Q: What does r2SCAN give for monoclinic Hf4Co2AsP [Pm, No. 6]?
A: The 5d orbital population per Hf atom (occupied states) is 3.1, the DOS-weighted average of E − E_F over occupied Hf 5d states is -2.38 eV, the 3d orbital population per Co atom (occupied states) is 7.9, the DOS-weighted average of E − E_F over occupied Co 3d states is -1.84 eV, the 4s orbital population per As atom (occupied states) is 1.5 and the DOS-weighted average of E − E_F over occupied As 4s states is -12.29 eV.

Task: estimate the r²SCAN+rVV10 result for CsCdAsS3 [P21/c].
Answer: 4p orbital population per As atom (occupied states) 2.9, 3p orbital population per S atom (occupied states) 4.8 and normalized first moment of the occupied S 3p projected density of states about the VBM -1.80 eV

Q: What does r2SCAN give for tetragonal ordered Ti2Ga0.5Al2.5 [P4/m, No. 83]?
A: The 3p orbital population per Al atom (occupied states) is 2.3 and the DOS-weighted average of E − E_F over occupied Al 3p states is -3.43 eV.

Q: What does r²SCAN+U give for orthorhombic BaMn2Ti2O7 [Imm2, No. 44]?
A: The 2p orbital population per O atom (occupied states) is 5.1 and the normalized first moment of the occupied O 2p projected density of states about the VBM is -3.59 eV.